Task: estimate the r²SCAN+rVV10 result for the band of the rock of CH3 bonded to Si (the highest in wavenumber of 3 such; 3 modes per cell) at the reacting site before the step O-SiMe3* + MgCp2 → O-Mg(C5H5)* + Si(C5H5)Me3 (earlier: SiMe3(NMe2) binds at O-H and loses NMe2 as HNMe2) on OH-terminated α-cristobalite SiO<sub>2</sub>(101) with 4.9 single Si-OH groups per nm² (A<sub>cell</sub> = 1.6 nm²).
Answer: share of the named motion in the band 69 %

Q: What does r²SCAN+rVV10 give for La/Ga co-doped BaTiO<sub>3</sub> perovskite (1 La replacing Ba and 1 Ga replacing Ti per 8 f.u.) (one quasirandom arrangement, vanishing stress tensor, sp. gr. R3m) (remark: not checked against measurements)?
A: The effective coordination number of La is 11.1, the largest displacement of La from its ideal site is 0.20 Å, the mean bond length of Ti is 1.961 Å, the shortest bond of Ti is 1.874 Å, the effective coordination number of Ti is 5.5 and the largest displacement of Ti from its ideal site is 0.17 Å.

Task: estimate the HSE06 on r²SCAN geometries result for an H atom (neighbours Zn at 1.67 Å (which has 3 O), Zn at 1.82 Å (3 O); nearest O at 2.52 and 2.82 Å) at an O vacancy holding one H (charge 0; as H on metal; the missing O was bonded to 1 Ga and 3 Zn; nearest metals Zn at 1.8 Å, Zn at 1.9 Å, Ga at 1.9 Å, Ga at 2.9 Å and Zn at 3.0 Å) in amorphous gallium zinc oxide with an atomic Ga:Zn ratio of 1:1 (remark: a learned potential made the glass; it may ionize in a larger cell; this form is never the stable one in HSE06).
Answer: net s spin on the atom (in its PAW sphere) 0.040 electrons

Task: estimate the r²SCAN+rVV10 result for the band of the bend of OH bonded to two Hf (the 6th highest in wavenumber of 7 such; 2 modes per cell) at the reacting site before the step O-H* + O-Hf(OH)3* → (O)2Hf(OH)2* + H2O (earlier: HfCl4 binds at O-H and loses Cl as HCl, then H2O replaces the grafted group's Cl with OH, releasing HCl (three times)) on OH-covered monoclinic HfO<sub>2</sub>(-111) (2.3 terminal OH nm⁻², 2.3 bridging OH nm⁻²) (A<sub>cell</sub> = 1.3 nm²) (remark: such values missed their lab check in r2SCAN+rVV10).
Answer: harmonic wavenumber (intensity-weighted mean) 640 cm-1

Q: What does harmonic transition-state theory on rev-vdW-DF2 give for the reaction Al(N(CH3)2)3* → Al(N(CH3)2)2* + N(CH3)2* on Al-terminated θ-CuAl2(001) precovered with 21.9 Cu per nm² (lateral cell area: 1.83 nm²) (remark: this method missed its lab check on clean surfaces' barriers; the surface itself rearranges; the layer has a lower arrangement that the search missed; the layer rearranges into a lower form than its reference; the layer is metastable; may be too fast, as any rise to the separated fragments isn't counted)?
A: The log10 of the forward rate constant in s⁻¹ (200 °C) is 5.7, the log10 of the forward rate constant in s⁻¹ (300 °C) is 7.0 and the log10 of the forward rate constant in s⁻¹ (400 °C) is 7.9.

Task: estimate the DFT-r2SCAN result for an In atom (bonded to 4 O; 3.60 Å from the defect) at interstitial H (charge -1; as H on metal; nearest metals Ga at 1.6 Å, Ga at 1.8 Å, Ga at 2.8 Å, In at 3.0 Å and Ga at 3.2 Å) in amorphous In-Ga-Zn oxide (In:Ga:Zn = 1:2:1) (remark: not checked against measurements; a learned potential made the glass; usually not the lowest form at this charge; without the cell's charged background, about 0.2 eV higher per unit of positive charge; with the core hole its sign may differ).
Answer: initial-state In 1s binding-energy shift (relative to its element's mean in the defect-free film) -0.32 eV and initial-state In 1s binding-energy shift (relative to the same atom without the defect) -0.03 eV

Task: estimate the r²SCAN + T-matrix and Boltzmann transport result for the fluorine interstitial (F<sub>i</sub>) in corundum-type Ga<sub>2</sub>O<sub>3</sub> (charge state -1, free-carrier scattering neglected, directionally averaged) (remark: this method missed its lab check on dopants that give free carriers; the defect's scattering is probably a little low).
Answer: threshold defect concentration (lowering the lattice thermal conductivity at 300 K by 10%) 1.5e+20 cm⁻³

Q: What does DFT-r2SCAN give for brittle cleavage parallel to the (100) crystallographic plane of SiC in No. 216 (cleavage between adjacent Si and C planes spaced 1.09 Å apart)?
A: The traction (at a rigid opening of 0.15 Å) is 41.7 GPa, the traction (at a rigid opening of 0.3 Å) is 72.8 GPa, the traction (at a rigid opening of 0.45 Å) is 88.6 GPa, the traction (at a rigid opening of 0.54 Å) is 89.6 GPa, the traction (at a rigid opening of 0.6 Å) is 90.3 GPa and the traction (at a rigid opening of 0.8 Å) is 80.6 GPa.

Task: estimate the r²SCAN+rVV10 result for the band of the skeletal bend at CH bonded to two C and two W (mixed with the W-C stretch of CH bonded to two C and W; one mode per cell) at the reacting site after the step RuCp2 → Ru(C5H5)* + C5H5* on bare (110)-oriented W (A<sub>cell</sub> = 1.1 nm²) (remark: such values missed their lab check in r2SCAN+rVV10; the product may have lower forms).
Answer: harmonic wavenumber 619 cm-1

Task: estimate the DFT-r2SCAN result for one impact of a neutral 50 eV Ar atom on half-monolayer O on Mo(110), (2×1) structure with O in threefold-coordinated hollow sites (incident at 75° from the normal, on a line that passes 1.74 Å from O 1.1 Å above the top and 1.92 Å from O 1.1 Å above the top, slab at 0 K, at the moment of the greatest force on the projectile) (remark: not checked against measurements; one trajectory, not a mean).
Answer: potential energy (relative to the slab at rest and the projectile far away) 7.35 eV

Q: What does r²SCAN+rVV10 give for initially bare Ru(10-10), after adsorbing 6.5 F per nm² (0.92 nm² cell) (remark: its electronic state is in doubt; r2SCAN+rVV10's magnetism here may be an artefact)?
A: The mean Bader charge (added F bonded to 2 Ru) is -0.62 e and the mean F-Ru bond length (added F bonded to 2 Ru) is 2.077 Å.

Q: What does DFT-r2SCAN give for an O atom (bonded to 1 Ga and 3 Zn; 3.43 Å from the defect) at interstitial H (charge +1; as a hydroxyl; nearest metals Zn at 2.4 Å, Zn at 2.5 Å, Zn at 2.6 Å, Zn at 2.8 Å and Zn at 2.8 Å) in amorphous Ga-Zn oxide (Ga:Zn = 1:5) (remark: such values missed their lab check; a learned potential made the glass)?
A: The quadrupole coupling C_Q of ¹⁷O is -3.93 MHz and the field-gradient asymmetry η is 0.47.

Q: What does DFT-PBEsol give for the band of the N-H stretch of hydrogen-bonded NH bonded to Mo and Si (one mode per cell) at the reacting site after the step N-H* + Mo(NtBu)2(NMe2)2 → N-Mo(NtBu)2(NMe2)* + HNMe2 on β-Si<sub>3</sub>N<sub>4</sub>(0001) with NH<sub>2</sub> and NH coverages of 6.0 and 6.0 nm⁻² (A<sub>cell</sub> = 1.5 nm²) (remark: not checked against measurements; the product may have lower forms)?
A: The infrared intensity (per cell, field normal to the surface) is 110 km/mol.

Task: estimate the PBEsol (partly with r²SCAN force constants) + T-matrix and Boltzmann transport result for sodium on the boron site (Na<sub>B</sub>) in cubic BAs in No. 216 (q = -2, off-site relaxation to a geometry resembling Na_i + neighboring vacancy, w/o free-carrier scattering) (remark: the same calculation in r2SCAN missed its lab check on dopants that give free carriers; from a small supercell, whose images affect the defect strongly; rough, as a distortion around the defect is nearly unstable).
Answer: lattice thermal conductivity at 300 K (1e17 defects/cm³) 1210 W/(m K), lattice thermal conductivity at 300 K (1e18 defects/cm³) 943 W/(m K), lattice thermal conductivity at 300 K (1e19 defects/cm³) 347 W/(m K) and lattice thermal conductivity at 300 K (1e20 defects/cm³) 89.8 W/(m K)

Q: What does LC-ωPBE-D3(BJ)/SMD//B3LYP-D4 give for wet-chemical oxidation of the Si-Si bond in the silicon model cluster SiH<sub>3</sub>-SiH<sub>3</sub> by aqueous H<sub>2</sub>O<sub>2</sub> (6 additional explicit water molecules, 1 M etchant, stepwise oxidation) (remark: this method missed its lab check)?
A: The Gibbs energy of the reactant complex relative to the separated reactants (25 °C) is 32.3 kJ/mol, the Gibbs energy of the first transition state relative to the separated reactants (Si-O forms and 2 H transfers, 25 °C) is 103.3 kJ/mol, the Gibbs energy of the intermediate relative to the separated reactants (adduct, 25 °C) is 94.4 kJ/mol, the Gibbs energy of the second transition state relative to the separated reactants (Si-O forms, Si-Si breaks, O-O breaks and 2 H transfers, 25 °C) is 152.8 kJ/mol and the Gibbs energy of the product complex relative to the separated reactants (25 °C) is -461.1 kJ/mol.

Q: What does r²SCAN molecular dynamics give for one impact of a neutral 25 eV Ar atom on uncovered Cu(111) substrate (normal incidence, impact parameters 0.71 Å and 1.90 Å to two topmost Cu atoms, T = 0 K) (remark: one trajectory, not a mean)?
A: The kinetic energy of the atoms that stay (at the run's end, after 542 fs) is 4.38 eV, the gain in potential energy (at the run's end, after 542 fs) is 4.22 eV and the energy carried off by the damping that stands for the surrounding solid (at the run's end, after 542 fs) is 11.40 eV.

Task: estimate the HSE06 ΔSCF on r²SCAN geometries result for an O atom (neighbours Ga at 1.82 Å (which has 4 O), Ga at 1.85 Å (4 O), Zn at 2.07 Å (5 O); 2.41 Å from the defect) at an O vacancy with one H 2.2 Å away (charge -1; as H on metal; the missing O was bonded to 2 Ga and 1 Zn; the metals nearest to the vacant site are Ga at 1.2 Å, Zn at 1.9 Å, Ga at 2.4 Å, Ga at 2.7 Å and Zn at 3.1 Å) in amorphous gallium zinc oxide with an atomic Ga:Zn ratio of 2:1 (remark: not checked against measurements; a learned potential made the glass; metals trap two of the electrons; without the cell's charged background, about 0.2 eV higher per unit of positive charge).
Answer: core-level O 1s binding-energy shift (relative to its element's mean in the defect-free film) -0.43 eV

Q: What does r²SCAN molecular dynamics give for the recoil ejection of SiF from the surface of F-modified H-Si(110) (originally one H on each top Si, 4.8 F/nm² in place of H) (individual trajectory after a 9.502 eV surface-normal kick toward the vacuum on SiF as a whole, linked to the slab by 3 Si–Si bonds, its Si located 1.29 Å below the uppermost atom, 1.25 nm² cell at 0 K)?
A: The gain in potential energy (at 8.55 fs) is 0.91 eV, the gain in potential energy (at 17.49 fs) is 2.47 eV, the gain in potential energy (at 27.99 fs) is 4.22 eV, the gain in potential energy (at 41.49 fs) is 5.66 eV, the gain in potential energy (at 56.49 fs) is 6.37 eV and the gain in potential energy (at 75.99 fs) is 6.92 eV.

Q: What does r²SCAN + T-matrix and Boltzmann transport give for the cobalt interstitial (Co<sub>i</sub>) in α-Al<sub>2</sub>O<sub>3</sub> (charge state +1, 2 unpaired electrons, free-carrier scattering neglected, defect concentration 1 × 10²⁰ cm⁻³, directionally averaged) (remark: this method missed its lab check on dopants that give free carriers; the defect's scattering is probably a little low; leaves out scattering by the defect's spin or reorientation)?
A: The lattice thermal conductivity at 200 K is 50.2 W/(m K), the lattice thermal conductivity at 400 K is 22.2 W/(m K) and the lattice thermal conductivity at 600 K is 15.0 W/(m K).

Task: estimate the rev-vdW-DF2//r²SCAN+rVV10 result for the reaction Al* + 3 F* + PEt3(g) → Al vacancy + AlF3(PEt3)(g) at a top Al atom (originally bonded to 6 F) on α-AlF<sub>3</sub>(01-12), six-coordinated site (A = 1.92 nm² per surface cell) (remark: not checked against measurements).
Answer: overall reaction energy per atom removed 3.21 eV

Task: estimate the TASK on r²SCAN geometries result for Hf-doped anatase TiO<sub>2</sub> (I41/amd) with 6.25% of the Ti sites substituted (1.8×10²¹ cm⁻³) (periodic dopants in the neutral charge state, lattice vectors of the r2SCAN-relaxed undoped host, spin-orbit effects omitted) (remark: not checked against measurements).
Answer: dopant scattering potential for electrons (rms matrix element times cell volume, between states 0.66 Å⁻¹ apart and 0.12 eV from the band edge) 38 eV Å³

Q: What does ωB97M-V//r²SCAN+rVV10 give for O<sub>3</sub> adsorbed on the hydroxylated monoclinic ZrO<sub>2</sub> (001) surface (7.5 bridging OH/nm²) (coverage 0.93 × 10¹⁴ cm⁻², molecular state) (remark: not checked against measurements)?
A: The adsorption energy (negative if bound) is -0.31 eV.

Q: What does ωB97X-D3(BJ) give for gaseous YCl2(OtBu) (name: (tert-butoxo)dichloroyttrium)?
A: The Hirshfeld charge on the Y atom is 0.89 e, the Hirshfeld charge on each Cl atom is -0.33 e and the Hirshfeld charge on the tert-butoxo ligand is -0.23 e.

Task: estimate the DFT-r2SCAN result for silver diffusing by the vacancy mechanism in Ni<sub>2</sub>Al<sub>3</sub> intermetallic in No. 164 (replacing nickel, with a nickel-site vacancy as its partner).
Answer: magnetic moment of Ag (at the transition state) 0 μB, relaxation volume (at the transition state) 10.7 Å³, shortest Ag-Al distance (at the transition state) 2.51 Å and shortest Ag-Ni distance (at the transition state) 2.73 Å

Q: What does r²SCAN+rVV10 give for the InP(110)-supported Pd_2 cluster (bare support) (lowest-energy configuration found, surface reaction allowed) (remark: this method missed its lab check; an atom lies within the surface; it reacts with the surface, and a lower structure may well be missing; this method wrongly makes the bulk metal magnetic)?
A: The energy per atom relative to the bulk metal is 0.43 eV.

Q: What does PBEsol ΔSCF on r²SCAN+rVV10 geometries give for a C atom (in CH3; bonded to 3 H, and to Si of the surface) of reacted AlMeCl2 (split into AlCl2 (on Co) and CH3 (on Si)) on bare CoSi2(111), ending in a Si-Co-Si trilayer (coverage 0.91 per nm²) (remark: not checked against measurements; other products may be lower)?
A: The core-level C 1s binding-energy shift (relative to C bonded to 3 H and Al in gaseous AlMeCl2, after adding the adsorbate-free surface's work function) is -2.16 eV.

Q: What does transition-state theory on rev-vdW-DF2//r²SCAN+rVV10 give for the reaction O-InMe(dmp)* + H2O → O-In(OH)(dmp)* + CH4 (co-reactant's ligand exchange; following O-H* + InMe2(dmp) → O-InMe(dmp)* + CH4; the grafted In is bonded to two OH of the surface; dmp = 3-dimethylaminopropyl) on hydroxylated rutile SnO<sub>2</sub>(110) with 4.7 terminal and 4.7 bridging OH groups per nm² (lateral cell area of 1.29 nm²) (remark: r2SCAN+rVV10 missed its lab check on barriers; a higher saddle may lie on the way; a lower path may exist; sensitive to the slab's thickness)?
A: The log10 of the rate constant of crossing the barrier in s⁻¹ (from the adsorbed state, 300 °C) is 0.2 and the log10 of the rate constant of crossing the barrier in s⁻¹ (from the adsorbed state, 400 °C) is 2.1.

Task: estimate the HSE06 ΔSCF on r²SCAN geometries result for an O atom (neighbours In at 2.07 Å (which has 5 O), In at 2.08 Å (5 O), In at 2.08 Å (6 O)) in amorphous indium zinc oxide with an atomic In:Zn ratio of 5:1 (pristine, quenched model 6) (remark: not checked against measurements; a learned potential made the glass).
Answer: core-level O 1s binding-energy shift (relative to its element's mean in the defect-free film) -0.15 eV

Task: estimate the r²SCAN with half a core hole result for an O atom (neighbours Ga at 1.87 Å (which has 4 O), Ga at 1.91 Å (4 O), Zn at 2.00 Å (4 O), Zn at 2.38 Å (5 O)) in amorphous gallium zinc oxide with an atomic Ga:Zn ratio of 1:2 (undefected host, quenched structure no. 2, broadening width 1 eV, energies corrected to reproduce the experimental peak in ZnO) (remark: such values missed their lab check; a learned potential made the glass).
Answer: onset of the O K-edge absorption (where the cross-section reaches 0.25 Mb) 532.75 eV, centroid of the O K-edge absorption (over 528 to 548 eV) 538.97 eV, peak energy of the O K-edge absorption (1st of 3 peaks) 535.0 eV, peak energy of the O K-edge absorption (2nd of 3 peaks) 536.9 eV and peak energy of the O K-edge absorption (3rd of 3 peaks) 539.6 eV

Q: What does DFT-r2SCAN give for P at a vacancy trap on the W sublattice of tungsten carbide WC in No. 187 (phosphorus with 3 C and 1 W in its coordination shell) (remark: rough, from a coarse k-mesh)?
A: The relaxation volume is 0.7 Å³.

Task: estimate the r²SCAN on PBEsol geometries result for Ta randomly substituted for Sc in Al<sub>3</sub>Sc intermetallic in No. 221 (23% of Sc sites, equivalent to 5.8 per 100 total lattice sites).
Answer: rough share of the projected density of states at the Fermi level (on Sc) 45 %, rough share of the projected density of states at the Fermi level (on Al) 28 % and rough share of the projected density of states at the Fermi level (on Ta) 28 %

Q: What does r²SCAN+rVV10 give for the ligand transfer Cl* + Hhfac → hfac* + HCl, which hands hfac to a top Ga atom (originally bonded to 3 N and 2 Cl) on GaN(0001) with Cl:Ga(top) = 3:4 (A = 1.05 nm² per surface cell) (remark: this method missed its lab check on barriers; a higher saddle may lie on the way; a lower path may exist; the polar slab has an unscreened field)?
A: The activation barrier (from the adsorbed state) is 1.21 eV and the transition-state energy (relative to the separated reactants) is 0.72 eV.